First-principles data

transition-state theory on r²SCAN+rVV10 predicts that HfCl4 adsorbed on a-Al₂O₃ with an OH site density of 7.2 sites/nm² (1.11 nm² of surface per supercell) (remark: not checked against measurements; includes a surface proton's move; one patch of a glass that a learned potential made; the slab has a lower form) has a molecular desorption activation energy from the local Arrhenius slope at 250 °C of 2.46 eV, a log10 A (s⁻¹), molecular desorption, 250 °C of 18.3, a log10[k_des,mol (s⁻¹)] at 150 °C of -11.1, a log10[k_des,mol (s⁻¹)] at 250 °C of -5.4, a log10[k_des,mol (s⁻¹)] at 350 °C of -1.6 and a log10[k_des,mol (s⁻¹)] at 450 °C of 1.1. r²SCAN+rVV10 on rescaled rev-vdW-DF2 geometries predicts that inward diffusion of O at the Al-terminated Al3Ti(110) surface (1.4 O atoms/nm², from its most stable site up to 2.15 Å deep to that 2.15 to 5 Å deep) (remark: not checked against measurements) has an overall classical barrier height (ZPE excluded) of 0.48 eV.